At the r2SCAN level, Au1 B1 Ba1 K2 O3 (P63/mmc) shows a net magnetization of 0.00 μ_B/atom.

According to r2SCAN, Cu8 Pt1 (P-3m1) has a net magnetization of 0.00 μ_B/atom.

According to r2SCAN, MgZn2Be3S6 (Pna21) has a net magnetization of 0.00 μ_B/atom.

At the r2SCAN level, Hf3Si4Se (I-4m2) shows a net magnetization of 0.00 μ_B/atom.